Simulation summary

1. Pa2ThNa2Te6 (C2/m): r2SCAN+rVV10 avg. Bader charge (Na) 0.85 e, avg. Bader charge (Th) 1.91 e, avg. Bader charge (Pa) 1.77 e, avg. Bader charge (Te) -1.19 e
2. Rb2CrCl2F4 (I4/mmm): r2SCAN+U shifted to the HSE06 gap zero-frequency electronic refractive index 1.64, optical dielectric constant 2.69, index of refraction at 589 nm 1.67, long-wavelength birefringence 0.099, Δn at 589 nm 0.118, direct absorption onset at α = 1 μm⁻¹ 4.93 eV
3. Al6Ba5 (P-6m2): r²SCAN volume dependence of the magnetic moment, ∂ln m/∂ln V 1.23, bulk modulus under hydrostatic loading 28.8 GPa
4. Au2AgSr2 (Immm): r²SCAN width of the hyperbolic frequency range 0.00 eV, mean imaginary part of the interband dielectric function from 800 to 2500 nm 30
5. MoTa2Ti6 (P-3): r²SCAN avg. Bader vol. (Ti) 12.7 Å³, avg. Bader vol. (Ta) 27.3 Å³, avg. Bader vol. (Mo) 23.8 Å³
6. 3R-tantalum diselenide: r2SCAN+rVV10 electron density-of-states effective mass 4.7 m_e, effective density of states for electrons at T = 300 K 2.6e+20 per cm³, energy distance to the next-lowest conduction band with the same spin orientation 0.18 eV, mh 1.3 m_e, hole density-of-states effective mass 4.4 m_e, effective density of states in the valence band at 300 K 2.3e+20 per cm³
7. ordered Mg0.5Zn0.5Ag (Imm2): r²SCAN absorptive part of the interband relative permittivity at 3 eV 5.9, absorptive part of the interband relative permittivity at 5 eV 2.4
8. RbKSbF5 (Cmcm): r2SCAN+rVV10 computed band gap 5.2 eV
9. Ta2SiTe4 (P2_1/c): r2SCAN+rVV10 hole density-of-states effective mass 1.3 m_e, effective density of states in the valence band at 300 K 3.7e+19 per cm³, E(VB) − E(VB−1) 0.20 eV
10. Ag2Cr2TiS6 (P-31m): r²SCAN Néel transition temperature 37 K, mean-field ordering temperature 63 K, Weiss temperature 40 K, spin-wave bandwidth 19 meV, maximum magnon velocity v_max 1.9 km/s, slowest magnon speed 1.3 km/s
11. MnMgF4 (P2_1/c): r2SCAN+U effective mass of electrons at an angle of 5° to [101] 0.54 m_e, electron effective mass along b 0.56 m_e, effective mass of electrons at an angle of 5° to [10−1] 0.57 m_e
12. MgAu6Zn2 (P-3m1): r²SCAN EFG Vzz (Mg) -0.50 ×10²¹ V/m², EFG asymmetry parameter η at the Mg site 0.00, unsigned quadrupole coupling constant (QCC) of Mg 2.40 MHz, highest nuclear quadrupole resonance frequency of magnesium 0.720 MHz, EFG Vzz (Zn) -0.51 ×10²¹ V/m², EFG asymmetry parameter η at the Zn site 0.00